demicheleite-(Br) (BiSBr) [Pnma] by PBE0@PBE → calculated Eg 3.29 eV [lab value: band gap 1.88 eV (SbSI type)]